[Ga(C4H4O6)(H2O)4]+ (solvent: water) (octahedral, singlet, ligand bound by 1 alcohol O and 1 carboxyl O, protonated at alcohol O and carboxyl O; ligand, in any protonation state: L-tartrate) was studied in B3LYP-D4/C-PCM with no outer waters, where its bond length from Ga to the ligand's alcohol O equals 1.882 Å, its bond length from Ga to the ligand's carboxyl O equals 1.958 Å, its shortest bond length from Ga to water equals 2.030 Å and its longest bond length from Ga to water equals 2.062 Å.